Computed values

| Crystal | Symmetry | System | Functional | Remark | Result |
|---|---|---|---|---|---|
| trigonal RaCd2P2(11-20) | P-3m1 | film thickness 4.4 Å | PBEsol | - | surface energy γ 0.60 J/m2 |
| monoclinic Nb3WV2C6 | Pm | tantalum-on-niobium substitution (site 3 of 3), substitution level 1/6 | rMS-RPBEl | - | density of electronic states g(E) within roughly 0.4 eV on either side of the Fermi level 0.423 states/eV per atom |
| delta-Pd2Al3 | - | yttrium-on-palladium substitution, substitution level 1/18 | r2SCAN+SOC | - | density of electronic states g(E) within roughly 0.4 eV on either side of the Fermi level 0.240 states/eV per atom |
| triclinic Cs3Te2Se2(110) | P-1 | film thickness 4.4 Å | r2SCAN | doubtful: it includes the strain energy of another functional's geometry | surface energy γ 0.13 J/m2 |